trigonal GaAlNAs [P3m1], on the lattice of GaAlNP
functional: GGA-PBE
nearest-neighbor distance averaged over all atoms: 2.076 Å
average nearest-neighbor distance at the 4-coordinate As site: 2.328 Å

Mn2OS [P21/m], -2.4% biaxial strain in the (100) plane, other dimensions held
functional: GGA-PBEsol
nearest-neighbor distance averaged over all atoms: 2.137 Å
shortest bond length from O to its first coordination sphere: 2.027 Å
first-shell O bond distance (max.): 2.143 Å

Hf3GeO8 [Amm2], on the lattice of Hf3ZrO8
functional: GGA-PBE
remark: doubtful
nearest-neighbor distance averaged over all atoms: 1.996 Å

tetragonal Hf₂SnSiO₈ [I4̄m2], +4.5% biaxial strain in the (100) plane, other dimensions held
functional: r2SCAN meta-GGA
nearest-neighbor distance averaged over all atoms: 1.873 Å
shortest bond length from Sn to its first coordination sphere: 1.964 Å
first-shell Sn bond distance (max.): 1.972 Å

CrTe2, sheet
functional: GGA-PBE
remark: not the ground state
nearest-neighbor distance averaged over all atoms: 2.699 Å
z_max − z_min of the atomic positions: 3.317 Å
cell length a: 3.688 Å
average nearest-neighbor distance at the 6-coordinate Cr site: 2.699 Å

tetragonal CuAlO₂ [P4mm], on the lattice of CuGaO2
functional: PBE+D3(BJ)
nearest-neighbor distance averaged over all atoms: 1.970 Å
average nearest-neighbor distance at the 4-coordinate Al site: 1.966 Å

Co3Ni5Si3Ge [Pm], +3.38% shear strain between [001] and [100]
functional: GGA-PBEsol
nearest-neighbor distance averaged over all atoms: 2.305 Å
shortest bond length from Ge to its first coordination sphere: 2.323 Å
first-shell Ge bond distance (max.): 2.650 Å

monoclinic Sn₄SiGe₃ [Cm], +3% biaxial strain in the (001) plane, other dimensions held
functional: GGA-PBEsol
nearest-neighbor distance averaged over all atoms: 2.606 Å
shortest bond length from Si to its first coordination sphere: 2.516 Å
first-shell Si bond distance (max.): 2.667 Å

monoclinic Ti₂SiN₄ [Cc], on the lattice of Ge2SiN4
functional: GGA-PBEsol
nearest-neighbor distance averaged over all atoms: 1.799 Å
average nearest-neighbor distance at the 4-coordinate Ti site: 1.926 Å

monoclinic TaPO₅ [C2/c], -3.6% biaxial strain in the (100) plane, other dimensions held
functional: r2SCAN meta-GGA
nearest-neighbor distance averaged over all atoms: 1.626 Å
shortest bond length from P to its first coordination sphere: 1.514 Å
first-shell P bond distance (max.): 1.530 Å

trigonal GaAlN₂ [P3m1], +1% biaxial strain in the (0001) plane, other dimensions held
functional: GGA-PBEsol
nearest-neighbor distance averaged over all atoms: 1.920 Å
shortest bond length from Al to its first coordination sphere: 1.906 Å
first-shell Al bond distance (max.): 1.921 Å

hexagonal AgAl [P6̄m2], +2.4% uniaxial strain along [0001], other dimensions held
functional: GGA-PBE
nearest-neighbor distance averaged over all atoms: 2.837 Å
shortest bond length from Ag to its first coordination sphere: 2.837 Å
first-shell Ag bond distance (max.): 2.978 Å

rhombohedral GaAlPSb [R3m], -2.25% biaxial strain in the (0001) plane, other dimensions held
functional: GGA-PBEsol
nearest-neighbor distance averaged over all atoms: 2.415 Å
shortest bond length from Ga to its first coordination sphere: 2.417 Å
first-shell Ga bond distance (max.): 2.609 Å

alpha-PbO2-type SnO2 [Pbcn], -2.25% uniaxial strain along [100], other dimensions held
functional: r2SCAN meta-GGA
nearest-neighbor distance averaged over all atoms: 2.020 Å
shortest bond length from Sn to its first coordination sphere: 2.020 Å
first-shell Sn bond distance (max.): 2.091 Å

AsNbTe4, sheet
functional: GGA-PBEsol
nearest-neighbor distance averaged over all atoms: 2.718 Å
z_max − z_min of the atomic positions: 3.678 Å
cell length a: 3.569 Å
b: 6.859 Å
average first-shell bond length around the Te site: 2.777 Å

orthorhombic TaNb₂C₃ [Immm], on the lattice of TaNb2N3
functional: GGA-PBE
nearest-neighbor distance averaged over all atoms: 2.203 Å
average nearest-neighbor distance at the 6-coordinate C site: 2.210 Å

β-Si₃N₄ [P6₃/m], +3% shear strain between [1-100] and [11-20]
functional: GGA-PBE
nearest-neighbor distance averaged over all atoms: 1.743 Å
shortest bond length from N to its first coordination sphere: 1.738 Å
first-shell N bond distance (max.): 1.754 Å

orthorhombic TaW₂ [Fmmm], +1.5% biaxial strain in the (001) plane, other dimensions held
functional: GGA-PBE
nearest-neighbor distance averaged over all atoms: 2.767 Å
shortest bond length from Ta to its first coordination sphere: 2.827 Å
first-shell Ta bond distance (max.): 2.837 Å

orthorhombic PbV₂O₆ [Pnma], +3.6% shear strain between [001] and [010]
functional: GGA-PBEsol
nearest-neighbor distance averaged over all atoms: 1.804 Å
shortest bond length from O to its first coordination sphere: 1.615 Å
first-shell O bond distance (max.): 2.043 Å

rhombohedral LaScBiAlO₆ [R3], +3.6% shear strain between [11-20] and [1-100]
functional: GGA-PBE
nearest-neighbor distance averaged over all atoms: 2.043 Å
shortest bond length from La to its first coordination sphere: 2.312 Å
first-shell La bond distance (max.): 2.349 Å

rhombohedral GaAlAsSb [R3m], +2% biaxial strain in the (0001) plane, other dimensions held
functional: GGA-PBE
nearest-neighbor distance averaged over all atoms: 2.576 Å
shortest bond length from Sb to its first coordination sphere: 2.663 Å
first-shell Sb bond distance (max.): 2.708 Å

Ti₂MoS₄Se₂, nanosheet
functional: GGA-PBEsol
nearest-neighbor distance averaged over all atoms: 2.427 Å
z_max − z_min of the atomic positions: 3.281 Å
cell length a: 3.277 Å
b: 17.08 Å
average nearest-neighbor distance at the 6-coordinate Ti site: 2.450 Å

LaTaCoAu [Amm2]
functional: GGA-PBEsol
remark: doubtful
nearest-neighbor distance averaged over all atoms: 2.637 Å

orthorhombic CdTiH₃F₃ [Pmmm], +2.4% uniaxial strain along [010], other dimensions held
functional: GGA-PBEsol
nearest-neighbor distance averaged over all atoms: 1.855 Å
shortest bond length from Cd to its first coordination sphere: 1.820 Å
first-shell Cd bond distance (max.): 1.956 Å

cristobalite-type GeO₂ [P4₁2₁2], +1.6% biaxial strain in the (110) plane, other dimensions held
functional: GGA-PBEsol
nearest-neighbor distance averaged over all atoms: 1.753 Å
shortest bond length from O to its first coordination sphere: 1.753 Å
first-shell O bond distance (max.): 1.757 Å

cubic BaSrTi₂O₆ [Fm3̄m], -3% uniaxial strain along [001], other dimensions held
functional: GGA-PBE
nearest-neighbor distance averaged over all atoms: 2.128 Å
shortest bond length from O to its first coordination sphere: 1.935 Å
first-shell O bond distance (max.): 1.995 Å

GaNbO4 [C2/m], +1.5% biaxial strain in the (010) plane, other dimensions held
functional: GGA-PBEsol
nearest-neighbor distance averaged over all atoms: 1.896 Å
shortest bond length from O to its first coordination sphere: 1.806 Å
first-shell O bond distance (max.): 2.206 Å

rhombohedral MgSc₄CdAl₂ [R3̄m], -3% biaxial strain in the (10-10) plane, other dimensions held
functional: DFT-LDA
nearest-neighbor distance averaged over all atoms: 2.836 Å
shortest bond length from Cd to its first coordination sphere: 2.836 Å
first-shell Cd bond distance (max.): 2.914 Å

monoclinic Mn₂Ge₂Se₃Te [Pm], -2.4% uniaxial strain along [100], other dimensions held
functional: rev-vdW-DF2
nearest-neighbor distance averaged over all atoms: 2.683 Å
shortest bond length from Se to its first coordination sphere: 2.632 Å
first-shell Se bond distance (max.): 3.013 Å

WSSe, nanosheet, +1.2% biaxial strain in its plane
functional: GGA-PBEsol
nearest-neighbor distance averaged over all atoms: 2.451 Å
z_max − z_min of the atomic positions: 3.215 Å
shortest bond length from Se to its first coordination sphere: 2.527 Å
first-shell Se bond distance (max.): 2.527 Å

trigonal Cd₂AsBr [P3m1], on the lattice of Cd2AsCl
functional: GGA-PBE
nearest-neighbor distance averaged over all atoms: 2.654 Å
average nearest-neighbor distance at the 4-coordinate Br site: 2.957 Å

orthorhombic TiMo₃ [Cmmm], on the lattice of WMo3
functional: r2SCAN meta-GGA
nearest-neighbor distance averaged over all atoms: 2.724 Å
average nearest-neighbor distance at the 8-coordinate Ti site: 2.744 Å